Computed values

Crystal, Space group, Case, Theory, Remark, Result
gas-phase dissociative ionization e⁻ + Ru(EtCp)2 → Ru(EtCp) + EtCp⁺ + 2 e⁻, -, -, ωB97M-V//ωB97X-D3(BJ), not checked against measurements; a ground state's spin is unsure, thermochemical threshold at 0 K 13.83 eV
gas-phase dissociative ionization e⁻ + triaz → (CH3)2CHNNNC(CH3)2⁺ + H + 2 e⁻, -, "parent molecule: the neutral radical of the 1,3-diisopropyltriazenido ligand", r2SCAN-D4//ωB97X-D3(BJ), not checked against measurements, thermochemical threshold at 0 K 9.19 eV
"(001)-oriented InP (2×2 surface, H-covered)", -, "reaction InCl(g) → InCl* (adsorption of a growth species), one H on each dimer, 1.39 nm² cell", rev-vdW-DF2//r2SCAN+rVV10, not checked against measurements, adsorption energy (negative if bound) -0.94 eV
gas-phase reaction Mg(iPr-fmd)2 → Mg(iPr-fmd) + iPr-fmd, -, "iPr-fmd: N,N'-diisopropylformamidinato", PBE0-D3(BJ), not checked against measurements, "bond-breaking enthalpy at 298 K 427.0 kJ/mol; entropy of reaction, ΔS_rxn (T = 298 K, P = 1 bar) 213 J/(mol K)"
fluorinated monoclinic HfO2(-111) at a coverage of 18.3 F nm⁻², -, "one impact of a neutral 15 eV Ar atom, incident along the normal, aimed at a point 0.1 Å from the highest atom, which is F, on a line that passes 0.08 Å from F 1.8 Å above the top and 0.69 Å from Hf at the top, slab at 0 K, depths below the host's highest atom, negative above it", r2SCAN molecular dynamics, "one trajectory, not a mean", distance of the incident particle from the nearest target atom 1.3 fs into the simulation 3.24 Å; distance of the incident particle from the nearest target atom 8.9 fs into the simulation 2.59 Å; distance of the incident particle from the nearest target atom 16.7 fs into the simulation 1.98 Å; distance of the incident particle from the nearest target atom 26.3 fs into the simulation 1.67 Å; distance of the incident particle from the nearest target atom 28.7 fs into the simulation 1.71 Å; distance of the incident particle from the nearest target atom 69.6 fs into the simulation 3.16 Å
bare W(110), -, "(cyclopentadienyl)tris(dimethylamido)hafnium adsorbed on a full inhibitor layer of methanesulfonic acid (bound by MeSO3H → CH3SO3* + ½ H2; 6.1 per nm²), less one molecule per cell,, 1.48 nm² cell", r2SCAN+rVV10, -, d_min(H_molecule–O_inhibitor) 2.30 Å; vertical distance of the precursor's Hf above the undisturbed layer's highest heavy atom 3.5 Å; Q_Bader(adsorbate) 0.03 e
β-Si3N4, P63/m, "In_i center, in the lowest form on its migration path", HSE06, not checked against measurements, "lowest eigenvalue of the elastic dipole tensor in charge state +1, with the Fermi level at the VBM (positive for lattice expansion) -0.5 eV; middle principal elastic dipole moment at charge +1, Fermi level at VBM (sign convention: positive expands the crystal) 17.3 eV; elastic dipole tensor, max. principal value (q = +1, EF at VBM, > 0 for expansion) 17.3 eV"
gaseous AlHBr2, -, name: dibromohydridoaluminium, binary-encounter-Bethe (BEB) theory on Hartree-Fock orbitals with an ωB97M-V threshold, not checked against measurements, maximum total electron-impact ionization cross section 11.0 Å²; peak position of the electron-impact ionization cross section 60 eV
"hydroxylated hexagonal La2O3(0001) (rearranged, surface OH) with 1.7 HF/nm² adsorbed", -, "removal of one surface atom as H2O(g), 1.20 nm² cell", HSE06//r2SCAN+rVV10, "not checked against measurements; a rebuilt layer, which a real surface needn't reach; an upper bound", "lowest removal energy found among the sites, with any ligands supplied by the surface 0.91 eV"
"methylated amorphous SiO2 as a model for SiOCH, with 2.8 Si–CH3 nm⁻² and 1.4 OH nm⁻²", -, "ethanethiol adsorbed, 1.45 nm² cell, gas at 10 Pa", transition-state theory on r2SCAN+rVV10, not checked against measurements; one patch of a glass that a learned potential made; the slab may have a lower form, "log10 of the fractional coverage of physisorbed or chemisorbed intact molecules in equilibrium with the gas at 250 °C, not counting reactions -6.7"
Ge(001)-(2×1):H, -, "reaction Ge2H6(g) + H* → GeH3* + GeH4(g) (exchange with a surface group; the molecule's Ge atom gives one of its own H atoms to the leaving group, and takes the surface's) at a surface Ge atom, 2.56 nm² cell", transition-state theory on HSE06-D3(BJ)//r2SCAN+rVV10, not checked against measurements, "base-10 logarithm of the per-site rate (s⁻¹, per free site) of barrier crossing from the gas at 1 Torr and 300 °C -7.0; base-10 logarithm of the per-site rate (s⁻¹, per free site) of barrier crossing from the gas at 1 Torr and 400 °C -5.5; base-10 logarithm of the per-site rate (s⁻¹, per free site) of barrier crossing from the gas at 1 Torr and 500 °C -4.3; common logarithm of the rate constant in s⁻¹ for the adsorbed reactant to cross the barrier at 300 °C -0.7; common logarithm of the rate constant in s⁻¹ for the adsorbed reactant to cross the barrier at 400 °C 1.5; common logarithm of the rate constant in s⁻¹ for the adsorbed reactant to cross the barrier at 500 °C 3.1"
layered hexagonal (held flat) GaN with Lu on 16.7% of the cation sites, -, "clamped to the wurtzite phase's (0001) plane at +2% biaxial strain, one quasi-random Ga40Lu8N48 cell", r2SCAN+rVV10, not checked against measurements, lattice constant a 3.330 Å; c-axis lattice constant 4.847 Å
a-SiN:H with 20 at.% H (Si44N62H26 model), -, "reaction Si-H + HBr → Si-Br + H2 of one molecule with one Si-H bond, at one 1.48 Å bond picked as typical, with the attacked Si bonded to 1 H and 3 N, and the leaving H to 1 Si", transition-state theory on r2SCAN+rVV10, not checked against measurements; the glass is a bond-switching model; may be several orders of magnitude too high; no tunnelling or back reaction, "log₁₀ k (k in s⁻¹, from the reactant complex, 25 °C) -10.4; log10 of the reaction rate per bond in s⁻¹ at 25 °C, in equilibrium with the gas at 1 bar -25.4"
2H-AlN, -, "Al_N center, charge -2, atom: N with 4 Al at 1.83 to 1.94 Å, 3.3 Å from the defect", r2SCAN ΔSCF, such values missed their lab check, "N 1s core-electron binding energy shift (ΔCEBE) relative to the pristine lattice -1.33 eV; N 1s BE shift due to initial-state effects, relative to the perfect lattice -1.17 eV; final-state relaxation contribution to the N 1s BE shift from the perfect-lattice value -0.16 eV"
single water molecule introduced into a-In2O3 (remaining whole or reacting to form two -OH groups), -, -, r2SCAN, "a learned potential made the glass; not checked against measurements, and a related check on crystals missed", standard deviation over sites beside voids of the energy as two hydroxyls less that as the whole molecule 0.32 eV
β-ZrF4(100), -, "reaction Zr* + 4 F* + 4 Zn(C2H5)2(g) → Zr vacancy + Zr(C2H5)4(g) + 4 ZnF(C2H5)(g) at a top Zr atom (originally bonded to 6 F), 1.54 nm² cell", r2SCAN+rVV10, this method missed its lab check on which materials etch, ΔE_overall per atom removed 8.47 eV
5-layer stack of MoS2 in AbA BcB AbA BcB CaC stacking, -, "sites lettered from the bottom, anions in capitals", HSE06 on r2SCAN+rVV10 geometries, not checked against measurements, valence-band maximum (VBM) at Γ vs. vacuum above the slab -5.819 eV; layer 1 character of the valence-band maximum (bottom layer = 1) 4 %; layer 2 character of the valence-band maximum (bottom layer = 1) 22 %; layer 3 character of the valence-band maximum (bottom layer = 1) 33 %; layer 4 character of the valence-band maximum (bottom layer = 1) 31 %; layer 5 character of the valence-band maximum (bottom layer = 1) 9 %
chlorine substituting for oxygen in amorphous indium gallium zinc oxide (In:Ga:Zn = 2:1:1), -, "charge +1, as a chloride ion, with Cl bonded to In at 2.60 Å, In at 2.61 Å, In at 2.68 Å", r2SCAN, a learned potential made the glass, harmonic frequency of the defect's highest localized mode with the host clamped 236 1/cm; atoms-in-molecules (AIM) charge on that chlorine atom -0.66 e
CH adlayer on Si-terminated MnP-type RhSi(011) (b < a < c), -, 1.58 nm² cell, RPBE//rev-vdW-DF2, not checked against measurements; the surface itself rearranges, "ΔEf per adsorbate at 2.5 nm^-2 vs. CH4(g) and H2(g), mean 2.23 eV; ΔEf per adsorbate at 5.1 nm^-2 vs. CH4(g) and H2(g), mean 2.23 eV; ΔEf per adsorbate at 7.6 nm^-2 vs. CH4(g) and H2(g), mean 2.27 eV; ΔEf per adsorbate at 10.1 nm^-2 vs. CH4(g) and H2(g), mean 2.38 eV; ΔEf per adsorbate at 10.7 nm^-2 vs. CH4(g) and H2(g), mean 2.41 eV; ΔEf per adsorbate at 11.4 nm^-2 vs. CH4(g) and H2(g), mean 2.46 eV"
reactant complex of the gas-phase ligand exchange MoH2Cp2 + AlI3 → MoHCp2I + AlHI2, -, singlet, ωB97X-D3(BJ), -, relative entropy at 298 K and 1 bar (vs. separated reactants) -185.5 J/(mol K); Mo–Al bond length (additional bond between the reactants) 2.75 Å; Mayer bond index of the additional Mo–Al bond joining the two reactants 0.53; H–Al bond length (additional bond between the reactants) 2.00 Å; Mayer bond index of the additional H–Al bond joining the two reactants 0.24; total Hirshfeld charge of the reactant 1 fragment 0.49 e
DB_Si (Ge2O back-bond configuration) near the Si0.75Ge0.25(001)/SiO2/HfO2 interface (Si0.75Ge0.25 at the in-plane lattice constant of Si), -, "0.4 Å into the Si0.75Ge0.25 from interface 4, the lower (001) face of Si0.75Ge0.25 against SiO2, total charge 0, reaction: among the atoms of Si• + H2S, a step that breaks Hf-S and forms Si-S and Hf-H", HISS, one path at one site in one model; a more direct path may be much lower; not checked against measurements, transition-state energy relative to the isolated neutral dangling bond and gas-phase H2S 0.33 eV
Al(CH3)ClF on Al-terminated Al3Ta(110), -, -, RPBE//rev-vdW-DF2, the same calculation in rev-vdW-DF2 missed its lab check on binding energies, harmonic free energy of adsorption at 10 Pa and 200 °C 0.05 eV; harmonic free energy of adsorption at 10 Pa and 300 °C 0.32 eV; harmonic free energy of adsorption at 10 Pa and 400 °C 0.59 eV
bare TiN(100), -, "butylsilane adsorbed, 1.16 nm² cell", RPBE//r2SCAN+rVV10, not checked against measurements, molecular adsorption energy (negative if bound) 0.53 eV
Ti(CH3CH(CH2)CH3)CpCl2 adsorbed on Al-terminated Al3Ti(110), -, -, optB88-vdW//rev-vdW-DF2, the same calculation in rev-vdW-DF2 missed its lab check, "ΔE_form (ref. Ti(s), CH4(g), HCl(g), H2(g)) 3.57 eV"
zinc-blende GaAs, F-43m, "Se_As center, charge +1, no free-carrier scattering, 1e20 defects/cm³", HSE06 (partly with r2SCAN force constants) + T-matrix and Boltzmann transport, the same calculation in r2SCAN missed its lab check on dopants that give free carriers; the defect's scattering is probably a little low, κ_lat(200 K) 63.6 W m-1 K-1; κ_lat(400 K) 30.3 W m-1 K-1; κ_lat(600 K) 19.4 W m-1 K-1
gaseous RuOF4, -, name: tetrafluorooxoruthenium, binary-encounter-Bethe (BEB) theory on Hartree-Fock orbitals with an ωB97M-V threshold, not checked against measurements; its ionization threshold is unsure; Hartree-Fock's electronic state may differ from DFT's, maximum total electron-impact ionization cross section 8.31 Å²; peak position of the electron-impact ionization cross section 124 eV
"P21/c Hf0.5Zr0.5O2 with 6.25% of the cations replaced by Cd, charge-balanced by O vacancies at 3.12% site concentration", -, "stress-free, one quasi-random Hf15Zr15Cd2O62 cell", r2SCAN+rVV10, -, density ρ 7.833 g/cm3; effective IR-active phonon frequency 343 1/cm
polar orthorhombic (Pca21) HfO2 with Ta on 12.5% of the cation sites and N on 6.25% of the anion sites, -, "stress-free, one quasi-random Hf28Ta4O60N4 cell, lowest unconstrained path found for polarization reversal in 32 formula units", r2SCAN+rVV10, not checked against measurements, polarisation switching barrier 60.6 meV per formula unit
amorphous 2:3:1 indium-gallium-zinc oxide, -, "Ga atom (bonded to 5 O at 1.85 to 2.02 Å), defect-free, quenched sample 2", HSE06 on r2SCAN geometries, "such values missed their lab check; a learned potential made the glass; the sign means little, as η is near 1", nuclear quadrupole coupling constant C_Q of ⁷¹Ga -18.2 MHz
a Si dangling bond (backed by two C and one N) near the interface of nitrided SiO2 on 4H-SiC(11-20), -, "0.6 Å into the 4H-SiC from interface 2, total charge 0, reaction: Si-H → H in one of that atom's back bonds", r2SCAN + transition-state theory with a kT/h prefactor, one path at one site in one model; the same calculation in HSE06 missed its lab check, log10(kf/s⁻¹) with zero-point energy correction at 125 °C -25.3; log10(kf/s⁻¹) with zero-point energy correction at 400 °C -9.4; decadic logarithm of the ZPVE-corrected rate constant of the reverse reaction in s⁻¹ at 125 °C 9.2; decadic logarithm of the ZPVE-corrected rate constant of the reverse reaction in s⁻¹ at 400 °C 10.9
loss of a C atom from CCCCC* to give CCCC* + C* on an Al-terminated θ-CuAl2(001) slab, -, -, rev-vdW-DF2, this method missed its lab check; the surface itself rearranges, "intrinsic activation energy of the surface step, from the adsorbed reactant 1.86 eV"
the gas-phase reaction Ti(NHtBu)4 → Ti(NHtBu)3 + NHtBu, -, -, a collision-limit estimate on PBE0-D3(BJ), not checked against measurements, common logarithm of an upper bound on the high-pressure-limit rate constant in s⁻¹ at 200 °C -15.3; common logarithm of an upper bound on the high-pressure-limit rate constant in s⁻¹ at 300 °C -9.0; common logarithm of an upper bound on the high-pressure-limit rate constant in s⁻¹ at 400 °C -4.6